Zn3TeSe2 (Cc), N on Se's site, site 4a at 0.39 0.25 0.63; HSE06; E(1−/0) - E$_{VBM}$: 0.06 eV; E$_{CBM}$ - E(1−/0): 2.21 eV
Ca4LaO(BO3)3 (Cm), O vacancy, site 2a at 0.17 0 0.08; r²SCAN with HSE06 band edges; E(2−/1−) - E$_{VBM}$: 5.83 eV; E$_{CBM}$ - E(2−/1−): 0.22 eV
Zn$_{3}$BeSe$_{4}$ (P$\bar{4}$3m), lithium-on-beryllium substitution (LiBe); r²SCAN with HSE06 band edges (remark: further charges may be stable); E(1−/0) - E$_{VBM}$: 0.17 eV; E$_{CBM}$ - E(1−/0): 2.81 eV
Li$_{2}$PdO$_{2}$ (Immm), oxygen self-interstitial (O$_\text{i}$); r²SCAN with HSE06 band edges (remark: further charges may be stable); E(1−/0) - E$_{VBM}$: 2.19 eV; E$_{CBM}$ - E(1−/0): 1.00 eV
Ag$_{2}$MgSiSe$_{3}$S (Cm), fluorine-on-selenium substitution (FSe), site 4b at 0.11 0.23 0.71; HSE06; E(1−/1+) - E$_{VBM}$: 1.55 eV; E$_{CBM}$ - E(1−/1+): 0.35 eV
BeAl$_{2}$SiN$_{4}$ (I$\bar{4}$2m), carbon-on-nitrogen substitution (CN); r²SCAN with HSE06 band edges; E(1+/3+) - E$_{VBM}$: 0.03 eV; E$_{CBM}$ - E(1+/3+): 4.66 eV; E(0/1+) - E$_{VBM}$: 1.27 eV; E$_{CBM}$ - E(0/1+): 3.42 eV; E(1−/0) - E$_{VBM}$: 2.27 eV; E$_{CBM}$ - E(1−/0): 2.42 eV
HZO (Pc), strontium-on-hafnium substitution (SrHf), an ordered alloy; PBE0 (remark: the host may rearrange around Sr_Hf(+2); the host may rearrange around Sr_Hf(+1)); E(1+/2+) - E$_{VBM}$: 0.97 eV
CdBeS$_{2}$ (I$\bar{4}$2d), vacancy on the beryllium sublattice (VBe); r²SCAN with HSE06 band edges; E(0/2+) - E$_{VBM}$: 0.72 eV; E$_{CBM}$ - E(0/2+): 2.80 eV; E(2−/1−) - E$_{VBM}$: 1.48 eV; E$_{CBM}$ - E(2−/1−): 2.04 eV
4H-silicon carbide, pair made of an interstitial fluorine atom and a phosphorus-on-silicon substitution (F$_\text{i}$–P$_\text{Si}$); r2SCAN; E(0/2+) - E$_{VBM}$: 0.11 eV
HoCuS₂ (Pnma, no. 62), Cu on the Ho site; HSE06 (remark: further charges may be stable; 4f levels left out); E(2−/1−) - E$_{VBM}$: 0.67 eV; E$_{CBM}$ - E(2−/1−): 1.96 eV
barium dititanate (Pnma), tantalum-on-titanium substitution (TaTi), site 4c at 0.27 0.25 0.9; r²SCAN with HSE06 band edges (remark: further charges may be stable); E(0/1+) - E$_{VBM}$: 4.02 eV; E$_{CBM}$ - E(0/1+): 0.51 eV
rutile germanium dioxide (P4$_{2}$/mnm), pair made of a vacancy on the oxygen sublattice and a nitrogen-on-oxygen substitution (VO–NO); PBE0 (remark: N_O–v_O(+4) may not be converged); E(2+/4+) - E$_{VBM}$: 0.55 eV
Cs$_{5}$BiMo$_{4}$O$_{16}$ (C2/c), nitrogen-on-oxygen substitution (NO), site 8f at 0.19 0.37 0.26; DD-RSH-CAM; E(2+/3+) - E$_{VBM}$: 0.27 eV; E$_{CBM}$ - E(2+/3+): 6.36 eV; E(1−/0) - E$_{VBM}$: 3.04 eV; E$_{CBM}$ - E(1−/0): 3.60 eV
MgZnO$_{2}$ (R$\bar{3}$m), vacancy on the oxygen sublattice (VO); DD-RSH-CAM (remark: further charges may be stable); E(1+/2+) - E$_{VBM}$: 3.61 eV; E$_{CBM}$ - E(1+/2+): 2.44 eV; E(0/1+) - E$_{VBM}$: 4.05 eV; E$_{CBM}$ - E(0/1+): 2.00 eV
β-gallium oxide (C2/m), cobalt-on-gallium substitution (CoGa), site 4i at 0.34 0 0.19; HSE06 (remark: further charges may be stable); E(0/1+) - E$_{VBM}$: 0.83 eV; E$_{CBM}$ - E(0/1+): 3.37 eV; E(1−/0) - E$_{VBM}$: 2.51 eV; E$_{CBM}$ - E(1−/0): 1.70 eV
Bi$_{6}$TeO$_{12}$ (R$\bar{3}$), vacancy on the oxygen sublattice (VO), site 18f at 0.04 0.2 0.39; r²SCAN+rVV10 with HSE06 band edges (remark: further charges may be stable); E(0/2+) - E$_{VBM}$: 2.06 eV; E$_{CBM}$ - E(0/2+): 1.46 eV
m-hafnium oxide, pair made of a vacancy on the oxygen sublattice and a silicon-on-hafnium substitution (VO–SiHf); PBE0 (remark: some electrons of Si_Hf–v_O(-4) may be the host's own); E(4−/2−) - E$_{VBM}$: 5.61 eV
chalcopyrite BeSnP$_{2}$, praseodymium-on-tin substitution (PrSn); r²SCAN with HSE06 band edges (remark: further charges may be stable; 4f levels left out); E(1−/0) - E$_{VBM}$: 0.30 eV; E$_{CBM}$ - E(1−/0): 1.34 eV
CuInHfS$_{4}$ (Imma), vacancy on the sulfur sublattice (VS), site 8i at 0.25 0.25 0.01; HSE06 (remark: further charges may be stable); E(0/2+) - E$_{VBM}$: 1.15 eV; E$_{CBM}$ - E(0/2+): 0.14 eV
BaYCuSe$_{3}$ (Cmcm), nitrogen-on-selenium substitution (NSe), site 4c at 0 0.93 0.25; HSE06 (remark: further charges may be stable); E(1−/0) - E$_{VBM}$: 0.32 eV; E$_{CBM}$ - E(1−/0): 1.46 eV
K$_{3}$Ag$_{3}$As$_{2}$ (R$\bar{3}$m), silver-on-potassium antisite (AgK), site 6c at 0 0 0.41; r²SCAN+rVV10 with HSE06 band edges; E(1−/0) - E$_{VBM}$: 1.61 eV; E$_{CBM}$ - E(1−/0): 0.02 eV
silicon diselenide (P2$_{1}$/c), silicon-on-selenium antisite (SiSe), site 4e at 0.49 0.19 0.73; HSE06; E(2−/1−) - E$_{VBM}$: 2.68 eV; E$_{CBM}$ - E(2−/1−): 0.56 eV
Cu$_{2}$BeSiSe$_{4}$ (I$\bar{4}$2m), nitrogen-on-selenium substitution (NSe); r²SCAN with HSE06 band edges; E(1−/0) - E$_{VBM}$: 0.08 eV; E$_{CBM}$ - E(1−/0): 1.62 eV
calcium stannate (R$\bar{3}$), vacancy on the tin sublattice (VSn); HSE06; E(4−/3−) - E$_{VBM}$: 3.25 eV; E$_{CBM}$ - E(4−/3−): 1.55 eV